Simulation summary

According to transition-state theory on HSE06-D3(BJ)//r2SCAN+rVV10 with a CCSD(T) cluster correction, the etch step (*Si)3SiCl + HF(g) → (*Si)3SiF + HCl(g) (HF replacing Cl) on Si(111), with one Cl on each top Si atom (1.15 nm² cell) (remark: r2SCAN+rVV10 missed its lab check on barriers; a higher saddle may lie on the way) has a common logarithm of the rate in s⁻¹ per empty site for crossing the barrier from the gas at 1 Torr and 25 °C of -24.0, a common logarithm of the rate in s⁻¹ per empty site for crossing the barrier from the gas at 1 Torr and 250 °C of -12.5, a common logarithm of the rate in s⁻¹ per empty site for crossing the barrier from the gas at 1 Torr and 600 °C of -6.3 and a log10 of the rate constant in s⁻¹ for reaction from the adsorbed state at 25 °C of -17.2.
According to transition-state theory on HSE06-D3(BJ)//r2SCAN+rVV10, the reaction O-Zr(C5H5)(NMe2)2* + H → O-Zr(C5H5)(NMe2)(NMeCH2)* + H2 (hydrogen abstraction by a radical; following O-H* + ZrCp(NMe2)3 → O-Zr(C5H5)(NMe2)2* + HNMe2; the grafted Zr is bonded to one O of the surface) on (101) surface of α-cristobalite SiO2 with 4.9 Q³ silanols per nm² (calculated in a cell of 1.63 square nanometers) (remark: not checked against measurements) has a log_10 r for barrier crossing from the gas phase (r in s⁻¹ per unoccupied site, p = 1 Torr, T = 100 °C) of 5.1, a log_10 r for barrier crossing from the gas phase (r in s⁻¹ per unoccupied site, p = 1 Torr, T = 200 °C) of 5.2, a log_10 r for barrier crossing from the gas phase (r in s⁻¹ per unoccupied site, p = 1 Torr, T = 300 °C) of 5.3 and a log_10 r for barrier crossing from the gas phase (r in s⁻¹ per unoccupied site, p = 1 Torr, T = 400 °C) of 5.3.